{"formula": "Al2In4PSb5", "sg": "P3m1, #156", "case": "neutral P_In center (site 3 of 4), 36-atom host supercell", "xc": "DFT (PBEsol)", "mean outward shift of the defect site's first shell of neighbours [Å]": -0.097, "largest shift of a host atom [Å]": 0.130}
{"formula": "Al3BN4", "case": "2D sheet", "xc": "TPSS", "ionization energy [eV]": 5.35}
{"formula": "Si4TaTi", "sg": "P2_1/m, #11", "case": "neutral V_Si center (site 4 of 4), 24-atom host supercell, chemical potentials taken from the elemental phases", "xc": "DFT (PBEsol)", "remark": "doubtful: it includes the strain energy of another functional's geometry", "formation energy [eV]": 0.73}
{"formula": "15R-zinc sulphide (11-20) surface", "case": "film thickness 3.8 Å", "observed": "bulk ZnS (phase not stated): band gap = 3.6 eV (300 K)", "xc": "DFT (PBE)", "theoretical band gap [eV]": 2.94}